## ScTlS2 [No. 194], applied [0001]–[1-100] shear of +5.4%
LAK results
theoretical lowest direct bandgap: 2.357 eV

## Cu4OsN4 [P-43m]
PET-OMat-S (machine-learned potential) results
formation energy from the elements: 0.6 eV atom⁻¹

## W2MoGeSi5 [Cm], +1% biaxial strain in the (100) plane
DFT (PBEsol) results
DOS within ~0.2 eV of E_F: 0.106 states/eV per atom
energy difference ΔE with respect to the unstrained lattice: 4.416 meV per atom
direction-averaged in-plane stress σ_ip (positive for tension): 5.227 GPa

## MgYAuCd [No. 216]
DFT-LDA results
theoretical bandgap energy: 0.0 eV

## Sn2VS4Se2, sheet
HSE06 hybrid DFT results
net spin moment: 0.1 μB/atom

## ScCdInO4 [R3m], at 7.5 GPa
DFT (PBEsol) results
theoretical lowest direct bandgap: 1.398 eV

## cubic perovskite KNiF3 [Pm-3m], +1.5% biaxial strain in the (001) plane, other dimensions held
DFT (PBE) results
remark: not the ground state
largest atomic spin magnetic moment: 1.681 Bohr magnetons
energy difference ΔE with respect to the unstrained lattice: 3.125 meV per atom
direction-averaged in-plane stress σ_ip (positive for tension): 2.458 GPa
measured: unstrained KNiF3 (cubic, Pm-3m): ordered moment = 2.2 μB (for Ni, 4.2 K)

## Hf3ZrO8 [No. 111]
PET-MAD-S 1.6 (machine-learned potential) results
atomic volume: 11 Å^3/atom